crystal; method; remark; migration energy of the substitutional rhenium–iridium vacancy complex [eV]
volume diffusion of rhenium in iridium; PBEsol; "the same calculation in r2SCAN missed its lab check; not relaxed in its magnetic state"; 3.60